Au3Sn2Bi2 (C2/m, monoclinic)
functional: r²SCAN+rVV10
average volume per atom: 25 Å³/atom

Ba2IrPt3Sn4 (P-4m2, tetragonal)
functional: DFT-r2SCAN
imaginary part of the interband dielectric function at 0.5 eV: 49
imaginary part of the interband dielectric function at 0.75 eV: 44
imaginary part of the interband dielectric function at 1 eV: 40
imaginary part of the interband dielectric function at 1.25 eV: 24
imaginary part of the interband dielectric function at 1.5 eV: 22
imaginary part of the interband dielectric function at 2 eV: 12

Cu7Ag2 (I4/mmm, tetragonal)
functional: DFT-r2SCAN
ε1 at 633 nm: -12
ε2 at 633 nm: 7.0

C10H12N2O10S2Zn (P2_1/c, monoclinic)
functional: r²SCAN+rVV10
average volume per atom: 10 Å³/atom